Calculated properties

Zn3Pt2Nd [P6/mmm] was studied in PBEsol+SOC, where its magnetic moment equals 0.58 μB/atom.

Ce2Pt4ZnSn3 [P-4m2] (-1.5% biaxial strain in the (110) plane) was studied in SOGGA11, where its magnetic moment equals 0.15 μB/atom.

Co8Fe2WTa [P-4m2] was studied in r2SCAN, where its magnetic moment equals 1.41 μB/atom.

Pt4Co3Fe3 [P3m1] was studied in r2SCAN+rVV10, where its magnetic moment equals 1.54 μB/atom.

Ni2PdMn3Fe6 [P4/mmm] (at the lattice parameters of Fe6Pt3PdNi2) was studied in HSE06, where its magnetic moment equals 2.63 μB/atom.

Ir2CaBaO8 [C2] was studied in SOGGA, where its magnetic moment equals 0.17 μB/atom.

ZrVS2Se2 [P-6m2] (on the lattice of MoVS2Se2) was studied in rVV10, where its magnetic moment equals 0.14 μB/atom.

Fe3CrLi4O8 [P2/m] ((001) in-plane biaxial strain of -2.4%, no out-of-plane cell relaxation) was studied in r2SCAN, where its magnetic moment equals 1.12 μB/atom.

NiLiRb2F6 [Fm-3m] (ferromagnetically ordered) was studied in r2SCAN-L, where its magnetic moment equals 0.10 μB/atom.

Within SOGGA, GdCsO2 [P6_3/mmc] is found to have a magnetic moment of 1.75 μB/atom.

GaMn2AgTe4 [I-42m] was studied in r2SCAN (remark: not the ground state), where its magnetic moment equals 1.25 μB/atom.

Within HSE06, MnS [P4_2/mnm] is found to have a magnetic moment of 0.00 μB/atom.